When HfRu₅Al₄ (space group P4/mmm, #123) is calculated with r²SCAN, the Hf 5d partial density of states at the Fermi level per eV per Hf atom is 0.26, the Ru 4d partial density of states at the Fermi level per eV per Ru atom is 1.10 and the Al 3p partial density of states at the Fermi level per eV per Al atom is 0.19.
We ran r²SCAN on LaRh (space group P6₃/mmc, #194) and found that its real part of the dielectric constant at a wavelength of 633 nm is 7.7 and its Im(ε) at 633 nm is 16.
We ran r²SCAN on TiW₆Cr (space group P4/mmm, #123) and found that its G-modulus is 125 GPa, its elastic modulus (E) is 326 GPa, its Poisson's ratio ν is 0.31, its ρ is 16.3 g/cm3, its B is 283 GPa and its AU is 0.07.
When Ir₂CuGa (space group Fm3̄m, #225) is calculated with r²SCAN, the number of 5d electrons per iridium atom in filled states is 8.1, the centre of gravity of the occupied Ir 5d states with respect to the Fermi energy is -2.74 eV, the number of 3d electrons per copper atom in filled states is 9.6, the centre of gravity of the occupied Cu 3d states with respect to the Fermi energy is -2.73 eV, the number of 4s electrons per gallium atom in filled states is 1.2 and the centre of gravity of the occupied Ga 4s states with respect to the Fermi energy is -7.68 eV.
We ran r²SCAN on Al₂SeO₆ (space group Pnnm, #58) and found that its G-modulus is 119 GPa, its elastic modulus (E) is 291 GPa, its Poisson's ratio ν is 0.23, its ρ is 4.49 g/cm3, its B is 168 GPa and its AU is 0.46.
We ran r²SCAN on SrMg₂₂Zn₆ (space group Fm3̄m, #225) and found that its V/N is 22.2 Å^3/atom.
We ran r²SCAN on CoPtZnAl (space group F4̄3m, #216) and found that its Drude plasma frequency is 4.16 eV, its root-mean-square Fermi velocity is 6.56 ×10⁵ m/s and its product of resistivity and mean free path is 19.4 ×10⁻¹⁶ Ω m².
When Ba4AgGa5Se12 (space group P-4) is calculated with r2SCAN+rVV10, the ΔE_hull is 3 meV atom⁻¹, the E_coh is 4.06 eV per atom and the ρ is 5.30 g/cm3.
We ran r²SCAN on Rb₂BiCu₃F₁₂ (space group R3̄m, #166) and found that its formation energy per atom is -2.26 eV per atom.
We ran r2SCAN+U shifted to the HSE06 gap on KMnScF₆ (space group P3̄1c, #163) and found that its static index of refraction (electronic only) is 1.42, its high-frequency dielectric constant is 2.02, its refractive index at 589 nm is 1.43, its zero-frequency electronic birefringence Δn(0) is 0.024, its refractive-index anisotropy at 589 nm is 0.025 and its Abbe coefficient is 75.
We ran HSE on CoRh₂TiO₆ (space group R3, #146) and found that its computed band gap is 2.79 eV.
When Fe₂Al₃ (space group I4/mmm, #139) is calculated with r²SCAN, the absorptive part of the interband relative permittivity at 3 eV is 13 and the absorptive part of the interband relative permittivity at 5 eV is 15.
When Ta₂MnRh (space group P4/mmm, #123) is calculated with r²SCAN, the ratio of absorption cross-section to particle volume for a small sphere suspended in water at wavelengths of 400 to 700 nm is 10 μm²/μm³ and the ratio of absorption cross-section to particle volume for a small sphere suspended in water at wavelengths of 700 to 1350 nm is 4.8 μm²/μm³.
When C₁₅H₁₃Br₂MnN₃ (space group P1̄, #2) is calculated with r2SCAN+rVV10, the stiffness matrix element C45 is 0.1 GPa, the stiffness matrix element C46 is -0.7 GPa and the stiffness matrix element C56 is 1.8 GPa.
We ran r²SCAN on Ba₂BiGaO₆ (space group Fm3̄m, #225) and found that its computed Eg^SOC is 0.00 eV.
We ran r²SCAN on Hf₄AuGaN₂ (space group P6̄m2, #187) and found that its number of 4p electrons per gallium atom in filled states is 2.2, its centre of gravity of the occupied Ga 4p states with respect to the Fermi energy is -2.68 eV, its number of 2p electrons per nitrogen atom in filled states is 4.0 and its centre of gravity of the occupied N 2p states with respect to the Fermi energy is -5.75 eV.